compound & space group & case & method & result & experiment \\
\hline
6H-SiC & P63mc & +0.75% shear strain between [1-100] and [11-20] & SCAN & computed E$_{gap}$ 2.3 eV & unstrained SiC (6H, P63mc): band gap = 3.05 eV (approximate) \\
Sr3MnN3 & P63/m & spins alternating (0001) planes & PBEsol & net magnetic moment μ 0.0 μ_B/atom & - \\